harmonic transition-state theory on r2SCAN+rVV10//rev-vdW-DF2 predicts that AlF₂* → AlF* + F* on Ir(111) (remark: the same calculation in rev-vdW-DF2 missed its lab check on barriers) has a log10 of the forward rate constant in s⁻¹ at 200 °C of -1.5, a log10 of the forward rate constant in s⁻¹ at 300 °C of 1.0, a log10 of the forward rate constant in s⁻¹ at 400 °C of 2.7 and a 300 °C reverse rate constant per site at unit coverages, log10(k/s⁻¹) of 10.6. harmonic transition-state theory on RPBE//rev-vdW-DF2 gives the cleavage of adsorbed TiNBr into adsorbed TiBr and one N adatom on the (N,Ti)-terminated (100) face of TiN (remark: the saddle has no imaginary mode on a rigid slab) a log10 of the forward rate constant in s⁻¹ at 200 °C of -22.7, a log10 of the forward rate constant in s⁻¹ at 300 °C of -16.6, a log10 of the forward rate constant in s⁻¹ at 400 °C of -12.4 and a 300 °C reverse rate constant per site at unit coverages, log10(k/s⁻¹) of 10.5. harmonic transition-state theory on r2SCAN+rVV10//rev-vdW-DF2 gives the surface reaction Al(CH₃)₂Cl₂(a) → Al(CH₃)Cl₂(a) + CH₃(a) over Al-terminated TiAl(110) (γ phase) (remark: the same calculation in rev-vdW-DF2 missed its lab check on barriers; no saddle was found on the path; the slab's lower magnetic state isn't used) a log10 of the forward rate constant in s⁻¹ at 200 °C of 7.9, a log10 of the forward rate constant in s⁻¹ at 300 °C of 8.5, a log10 of the forward rate constant in s⁻¹ at 400 °C of 9.0 and a 300 °C reverse rate constant per site at unit coverages, log10(k/s⁻¹) of 6.0. harmonic transition-state theory on r2SCAN+rVV10//rev-vdW-DF2 predicts that SiI₃(a) → SiI₂(a) + I(a) on NiSi(111)-Ni/Si (remark: the same calculation in rev-vdW-DF2 missed its lab check on barriers) has a log10 of the forward rate constant in s⁻¹ at 200 °C of 12.0, a log10 of the forward rate constant in s⁻¹ at 300 °C of 12.1 and a log10 of the forward rate constant in s⁻¹ at 400 °C of 12.2. harmonic transition-state theory on r2SCAN+rVV10//rev-vdW-DF2 predicts that the reaction CH3O* → HCHO* + H* on Cu(111) (remark: the same calculation in rev-vdW-DF2 missed its lab check on barriers) has a log10 of the forward rate constant in s⁻¹ at 200 °C of 1.1, a log10 of the forward rate constant in s⁻¹ at 300 °C of 3.3, a log10 of the forward rate constant in s⁻¹ at 400 °C of 4.8 and a 300 °C reverse rate constant per site at unit coverages, log10(k/s⁻¹) of 10.1. harmonic transition-state theory on r2SCAN+rVV10//rev-vdW-DF2 gives the reaction Al(Me-amd)Cl2* → Al(Me-amd)Cl* + Cl* on Al/Rh-terminated RhAl(110) (Me-amd: N,N'-dimethylacetamidinate) (remark: the same calculation in rev-vdW-DF2 missed its lab check on barriers) a log10 of the forward rate constant in s⁻¹ at 200 °C of 12.8, a log10 of the forward rate constant in s⁻¹ at 300 °C of 12.9, a log10 of the forward rate constant in s⁻¹ at 400 °C of 13.0, a 300 °C reverse rate constant per site at unit coverages, log10(k/s⁻¹) of 10.3 and a log₁₀ of the surface reaction probability per collision from the gas phase at 300 °C of 0.0. harmonic transition-state theory on rev-vdW-DF2 gives the reaction Al(N(CH3)2)(dmap)* → Al(N(CH3)2)* + dmap* on Al/Ni-terminated NiAl(110) (dmap: 1-dimethylamino-2-propoxide) (remark: this method missed its lab check on barriers; a much lower path may exist; DFT didn't follow the whole path) a log10 of the forward rate constant in s⁻¹ at 200 °C of -3.9, a log10 of the forward rate constant in s⁻¹ at 300 °C of -0.7, a log10 of the forward rate constant in s⁻¹ at 400 °C of 1.5 and a 300 °C reverse rate constant per site at unit coverages, log10(k/s⁻¹) of 7.0. harmonic transition-state theory on optB88-vdW//rev-vdW-DF2 predicts that Rh(CH₃)Cl₂* dissociation into RhCl₂* and CH₃* on Rh(111) (remark: the same calculation in rev-vdW-DF2 missed its lab check on barriers) has a log10 of the forward rate constant in s⁻¹ at 200 °C of 9.0, a log10 of the forward rate constant in s⁻¹ at 300 °C of 9.5, a log10 of the forward rate constant in s⁻¹ at 400 °C of 9.9 and a 300 °C reverse rate constant per site at unit coverages, log10(k/s⁻¹) of 8.7. harmonic transition-state theory on r2SCAN+rVV10//rev-vdW-DF2 gives loss of one Br atom from adsorbed SiBr₂Cl₂ to the surface, forming SiBrCl₂* and Br*, on Si-terminated TiSi₂ (C54) (111) (remark: the same calculation in rev-vdW-DF2 missed its lab check on barriers) a log10 of the forward rate constant in s⁻¹ at 200 °C of 7.1, a log10 of the forward rate constant in s⁻¹ at 300 °C of 8.1, a log10 of the forward rate constant in s⁻¹ at 400 °C of 8.8, a 300 °C reverse rate constant per site at unit coverages, log10(k/s⁻¹) of 0.2 and a log₁₀ of the surface reaction probability per collision from the gas phase at 300 °C of -5.4. harmonic transition-state theory on optB88-vdW//rev-vdW-DF2 predicts that the surface reaction SiCl(ads) → Cl(ads) + Si(ads) on W(110) (remark: the same calculation in rev-vdW-DF2 missed its lab check on barriers; the saddle is mainly another motion than the bond's breaking) has a log10 of the forward rate constant in s⁻¹ at 200 °C of 7.9, a log10 of the forward rate constant in s⁻¹ at 300 °C of 8.6, a log10 of the forward rate constant in s⁻¹ at 400 °C of 9.2 and a 300 °C reverse rate constant per site at unit coverages, log10(k/s⁻¹) of 3.5. harmonic transition-state theory on optB88-vdW//rev-vdW-DF2 gives the reaction Si2H6* → 2 SiH3* on Si-terminated tetragonal MoSi2(112) precovered with 12.1 O per nm² (1.24 nm² of surface per periodic cell) (remark: the same calculation in rev-vdW-DF2 missed its lab check on clean surfaces' barriers; the surface itself rearranges; the layer has a lower arrangement that the search missed; the layer rearranges into a lower form than its reference; may include a further rebuilding of the surface; only an estimate, as no saddle converged) a log10 of the forward rate constant in s⁻¹ at 200 °C of -11.4, a log10 of the forward rate constant in s⁻¹ at 300 °C of -7.4, a log10 of the forward rate constant in s⁻¹ at 400 °C of -4.5 and a 300 °C reverse rate constant per site at unit coverages, log10(k/s⁻¹) of -0.2. harmonic transition-state theory on rev-vdW-DF2 gives CH₃CH* → CH₃* + CH* on Al-terminated Al₃Ta(110) (remark: this method missed its lab check on barriers) a log10 of the forward rate constant in s⁻¹ at 200 °C of -1.6, a log10 of the forward rate constant in s⁻¹ at 300 °C of 1.0, a log10 of the forward rate constant in s⁻¹ at 400 °C of 2.8 and a 300 °C reverse rate constant per site at unit coverages, log10(k/s⁻¹) of 1.2. harmonic transition-state theory on RPBE//rev-vdW-DF2 predicts that CCCHCHCHCC* dissociation into CHCHCC* and CHCC* on Mo(110) has a log10 of the forward rate constant in s⁻¹ at 200 °C of 1.0, a log10 of the forward rate constant in s⁻¹ at 300 °C of 3.1, a log10 of the forward rate constant in s⁻¹ at 400 °C of 4.6 and a 300 °C reverse rate constant per site at unit coverages, log10(k/s⁻¹) of 1.3. harmonic transition-state theory on RPBE//rev-vdW-DF2 predicts that the reaction Mo(NH3)F6* → MoF6* + NH3* on Mo/N-terminated β-Mo2N(001) has a log10 of the forward rate constant in s⁻¹ at 200 °C of 5.8, a log10 of the forward rate constant in s⁻¹ at 300 °C of 7.4 and a log10 of the forward rate constant in s⁻¹ at 400 °C of 8.4. harmonic transition-state theory on r2SCAN+rVV10//rev-vdW-DF2 gives the reaction dmap* → CH3N(CH3)CH2C(CH3)O* + H* on Si-terminated NiSi2(111) (dmap: 1-dimethylamino-2-propoxide) (remark: the same calculation in rev-vdW-DF2 missed its lab check on barriers; the barrier may be too low, as DFT didn't follow the whole path) a log10 of the forward rate constant in s⁻¹ at 200 °C of -1.7, a log10 of the forward rate constant in s⁻¹ at 300 °C of 0.9, a log10 of the forward rate constant in s⁻¹ at 400 °C of 2.8 and a 300 °C reverse rate constant per site at unit coverages, log10(k/s⁻¹) of 5.8. harmonic transition-state theory on rev-vdW-DF2 predicts that CH₃* → CH₂* + H* on Ru(101̄5) (remark: this method missed its lab check on barriers) has a log10 of the forward rate constant in s⁻¹ at 200 °C of 7.8, a log10 of the forward rate constant in s⁻¹ at 300 °C of 8.7, a log10 of the forward rate constant in s⁻¹ at 400 °C of 9.3 and a 300 °C reverse rate constant per site at unit coverages, log10(k/s⁻¹) of 6.8. harmonic transition-state theory on rev-vdW-DF2 gives SiHI_ads → SiH_ads + I_ads on silicon-terminated Mo₃Si(110) (remark: this method missed its lab check on barriers) a log10 of the forward rate constant in s⁻¹ at 200 °C of 12.1, a log10 of the forward rate constant in s⁻¹ at 300 °C of 12.2, a log10 of the forward rate constant in s⁻¹ at 400 °C of 12.3 and a 300 °C reverse rate constant per site at unit coverages, log10(k/s⁻¹) of 10.5. harmonic transition-state theory on rev-vdW-DF2 gives the Al(CH₃)₃I* + ScI₂* → Al(CH₃)₂I* + Sc(CH₃)I₂* step on the (111) surface of Al₃Sc with mixed Al/Sc termination (remark: this method missed its lab check on barriers; an adsorbate has partly split; the saddle is only one stage's, and another may be higher; DFT didn't follow the whole path) a log10 of the site-normalized forward rate constant in s⁻¹ at unit coverages, 200 °C of 10.2, a log10 of the site-normalized forward rate constant in s⁻¹ at unit coverages, 300 °C of 10.7 and a log10 of the site-normalized forward rate constant in s⁻¹ at unit coverages, 400 °C of 11.0. harmonic transition-state theory on RPBE//rev-vdW-DF2 gives the carbon-depositing step COH* → OH* + C* on silicon-terminated NbSi₂(101̄2) a log10 of the forward rate constant in s⁻¹ at 200 °C of 5.6, a log10 of the forward rate constant in s⁻¹ at 300 °C of 6.8, a log10 of the forward rate constant in s⁻¹ at 400 °C of 7.7 and a 300 °C reverse rate constant per site at unit coverages, log10(k/s⁻¹) of -2.9. harmonic transition-state theory on optB88-vdW//rev-vdW-DF2 predicts that the reaction AlH2(N(CH3)2)* → AlH(N(CH3)2)* + H* on Al-terminated θ-CuAl2(001) (remark: the same calculation in rev-vdW-DF2 missed its lab check on barriers) has a log10 of the forward rate constant in s⁻¹ at 200 °C of 4.7, a log10 of the forward rate constant in s⁻¹ at 300 °C of 6.2, a log10 of the forward rate constant in s⁻¹ at 400 °C of 7.2, a 300 °C reverse rate constant per site at unit coverages, log10(k/s⁻¹) of 6.8 and a log₁₀ of the surface reaction probability per collision from the gas phase at 300 °C of 0.0. harmonic transition-state theory on RPBE//rev-vdW-DF2 gives the reaction Hf(Cp)* → Hf* + (Cp)* on Hf/N-terminated HfN(100) (remark: the program warned about an electronic state; the saddle has no imaginary mode on a rigid slab; close to its periodic image, so may depend on the cell's size; a much lower path may exist) a log10 of the forward rate constant in s⁻¹ at 200 °C of -10.0, a log10 of the forward rate constant in s⁻¹ at 300 °C of -6.1, a log10 of the forward rate constant in s⁻¹ at 400 °C of -3.3 and a 300 °C reverse rate constant per site at unit coverages, log10(k/s⁻¹) of 8.0. harmonic transition-state theory on optB88-vdW//rev-vdW-DF2 gives CH₂C(O)O* dissociation into CH₂* and CO₂* on Ni(111) (remark: the same calculation in rev-vdW-DF2 missed its lab check on barriers) a log10 of the forward rate constant in s⁻¹ at 200 °C of 6.7, a log10 of the forward rate constant in s⁻¹ at 300 °C of 7.9, a log10 of the forward rate constant in s⁻¹ at 400 °C of 8.8 and a 300 °C reverse rate constant per site at unit coverages, log10(k/s⁻¹) of 5.3. harmonic transition-state theory on RPBE//rev-vdW-DF2 predicts that *SiI₃CH₃ → *CH₃ + *SiI₃ on the Si-terminated (112) facet of tetragonal-phase WSi₂ (remark: only an estimate, as no saddle converged; the reactant is unbound in this method, so this means little) has a log10 of the forward rate constant in s⁻¹ at 200 °C of -1.2, a log10 of the forward rate constant in s⁻¹ at 300 °C of 1.4 and a log10 of the forward rate constant in s⁻¹ at 400 °C of 3.3. harmonic transition-state theory on optB88-vdW//rev-vdW-DF2 gives the reaction TaH3Cp2* + H* → TaH3(Cp)* + CpH* on Si-terminated TaSi2(10-12) (remark: the same calculation in rev-vdW-DF2 missed its lab check on barriers; a lower path, on which other bonds change too, may exist; only an estimate, as no saddle converged; further bonds break past the saddle) a log10 of the site-normalized forward rate constant in s⁻¹ at unit coverages, 200 °C of -3.9, a log10 of the site-normalized forward rate constant in s⁻¹ at unit coverages, 300 °C of -0.9 and a log10 of the site-normalized forward rate constant in s⁻¹ at unit coverages, 400 °C of 1.2.